At the r2SCAN+rVV10 level, Zr2FeNiSb2 (#122) (gap: HSE06, wavelength: 589, thickness: 500) shows a theoretical Kane energy at the minimum direct band gap of 0.00 eV.
According to r2SCAN+rVV10, Rb2Ac2SeS3 (#6) (gap: G0W0, wavelength: 589, thickness: 500) has a theoretical Kane energy at the minimum direct band gap of 0.34 eV.
According to r2SCAN meta-GGA, Ba2LaInSe5 (Cmc21) (gap: HSE06, wavelength: 589, thickness: 500) has a theoretical Kane energy at the minimum direct band gap of 0.95 eV.
At the r2SCAN+D4 level, ScTeI (Pmmn) (gap: HSE06, wavelength: 589, thickness: 500) shows a theoretical Kane energy at the minimum direct band gap of 0.00 eV.
At the r2SCAN+D4 level, LuSBr (#59) (gap: HSE06, wavelength: 589, thickness: 500) shows a theoretical Kane energy at the minimum direct band gap of 0.00 eV.
At the r2SCAN+U level, KMnVO4 (P321) (gap: HSE06, wavelength: 589, thickness: 500) shows a theoretical Kane energy at the minimum direct band gap of 0.17 eV.
According to r2SCAN+rVV10, La3Au3Sb4 (#220) (gap: HSE06, wavelength: 589, thickness: 500) has a theoretical Kane energy at the minimum direct band gap of 0.19 eV.
At the r2SCAN+rVV10 level, YAc3Te6 (#167) (gap: HSE06, wavelength: 589, thickness: 500) shows a theoretical Kane energy at the minimum direct band gap of 0.14 eV.